DFT results

We ran SG4 on CaPb₄TeSe₄ (No. 87) and found that its harmonic average of the effective mass of holes over crystal directions is 0.251 mₑ.
When Cs₃Au₂Br (No. 123) is calculated with DFT (LDA), the harmonic average of the effective mass of holes over crystal directions is 0.399 mₑ.